(10-10)-oriented alpha-scandium surface, 14.4 Å film
functional: SevenNet-l3i5 (machine-learned potential)
γ_surf: 1.22 J/m^2

In2GaTe3 [Immm]
functional: LDA
density of states N(E) averaged over approximately E_F ± 0.4 eV: 0.396 states/eV per atom

Cu3Cd3P4 [P-43m]
functional: LAK
density of states N(E) averaged over approximately E_F ± 0.4 eV: 0.472 states/eV per atom

Ta2Si [I4/mcm], Hf substituting for Ta, 25% Hf
functional: LAK
density of states N(E) averaged over approximately E_F ± 0.4 eV: 0.491 states/eV per atom

(11-20)-oriented AuInSn surface [R-3m], 9.3 Å film
functional: PBE
vacuum work function: 4.10 eV

NiAl (nickel monoaluminide), (11-20)-oriented slab, about 8 Å thick ({110} on the underlying cubic axes), with In for the outermost Al
functional: PBE
vacuum work function: 4.19 eV

(11-20)-oriented LaAuO2 surface [R-3m], 5.8 Å film
functional: PBE
remark: doubtful
shortest nearest-neighbor distance: 2.000 Å

(11-20)-oriented AgAl surface [R-3m], 13.3 Å film
functional: PBE
γ_surf: 0.81 J/m^2

MgPbO2 [P4/nmm], (100) surface, 6.4 Å film
functional: PBE
γ_surf: 0.61 J/m^2

ordered Sn0.5Si0.5O2 [P-42_1m], point defect V_{Si}^×, 24-atom cell
functional: LDA
remark: doubtful: the moment doesn't fit the electron count, so bands are partly filled on this k-mesh
net magnetic moment of the simulation cell (spin only): 2.602 Bohr magnetons
largest on-site spin moment: 0.510 Bohr magnetons

Al2PAs [R3m], neutral As vacancy, under +1.2% of biaxial strain in the (0001) plane ({111} on the underlying cubic axes), 28-atom cell
functional: LDA
calculated largest spacing between adjacent energy levels near the Fermi level: 1.431 eV
calculated ε(lowest unoccupied) − ε(highest occupied): 0.000 eV

B19 WIr [Pmma]
functional: r2SCAN
density of states N(E) averaged over approximately E_F ± 0.2 eV: 0.599 states/eV per atom
⟨v_F⟩: 5.606 10⁵ m/s

B11 TiAg, point defect In_{Ag}, 12.5% In
functional: r2SCAN
unit cell dimension a: 2.920 Å
lattice constant c: 8.166 Å
average of the 12 shortest interatomic distances from the doping site: 2.949 Å
volumetric strain based on volume per atom: 1.581 %

Ag2ClBr [R-3m], (11-20) surface, 3.9 Å film
functional: HSE06@PBE
calculated electronic band gap: 2.95 eV

2H-tungsten(IV) telluride, nanosheet, 2 layers
functional: rev-vdW-DF2
IP: 4.83 eV

NbWMo [P3m1], point defect V_{W}^×, 27-atom cell, from the pure elements
functional: TPSS
remark: doubtful: it includes the strain energy of another functional's geometry
E_form: 4.27 eV

(0001)-oriented C40 chromium disilicide surface [P6_222], 10.5 Å film
functional: PBEsol
vacuum work function: 4.33 eV
lab value: CrSi2 (P6222): work function 3.7 eV

(11-20)-oriented ordered In0.5Ga0.5Sb0.5As0.5 surface [R3m], 6.5 Å film
functional: PBEsol
conduction band minimum below the vacuum level: 4.59 eV

ordered Hf0.5Zr0.5N [P-1], point defect H_{i}^×, 32-atom cell
functional: r2SCAN
density of states N(E) averaged over approximately E_F ± 0.4 eV: 0.301 states/eV per atom

Hf2N2O [I4/mmm], (101) surface, 7.4 Å film
functional: HSE06@PBE
calculated electronic band gap: 3.85 eV

ordered AlSe0.5S0.5 [R3m], nanosheet, 3 layers
functional: PBE+D3(BJ)
remark: doubtful
IP: 5.56 eV

ordered InP0.5Sb0.5 [R3m]
functional: PBEsol
density of states N(E) averaged over approximately E_F ± 0.4 eV: 0.085 states/eV per atom

(010)-oriented ordered GeS0.5Te0.5 surface [Cm], 10.0 Å film
functional: PBEsol
conduction band minimum below the vacuum level: 4.17 eV

(100)-oriented PtCu2 surface [I4/mmm], 4.1 Å film
functional: PBEsol
mean nearest-neighbour distance: 2.481 Å
film thickness t from the outermost nuclear positions: 3.304 Å
shortest nearest-neighbor distance: 2.414 Å

ordered Ba0.5Sr0.5Ga1.5Al0.5 [P3m1], point defect Na_{Sr}, 1 in 4
functional: vdW-DF
remark: doubtful: it includes the strain energy of another functional's geometry
substitutional energy: 1.43 eV

Li2CO3 (dilithium carbonate) [C2/m]
functional: PBE
remark: doubtful: it includes the strain energy of another functional's geometry
enthalpy of formation: -1.80 eV/atom
lab value: Li2CO3 (C2/c): formation enthalpy -1215.9 kJ/mol (298 K)

In2GaP2Bi [P3m1], point defect Sn_{Bi}, 1 in 4
functional: LAK
density of states N(E) averaged over approximately E_F ± 0.4 eV: 0.089 states/eV per atom

(11-20)-oriented Nb2CN surface [P3m1], 4.9 Å film
functional: PBEsol
vacuum work function: 3.97 eV

MgB2Si2 [Pnnm]
functional: LDA
density of states N(E) averaged over approximately E_F ± 0.4 eV: 0.276 states/eV per atom

(001)-oriented ordered Zr0.5Ti0.5O2 surface [I4_1/a], 10.4 Å film
functional: PBE
conduction band minimum below the vacuum level: 4.29 eV

InAs (indium monoarsenide), (110)-oriented slab, about 11 Å thick, with P for the outermost As
functional: PBE
calculated electronic band gap: 0.68 eV

ZnSnN2 (zinc tin nitride) [R3m], point defect H_{i}^×, 28-atom cell, from the pure elements
functional: PET-OMat-S (machine-learned potential)
E_form: -0.38 eV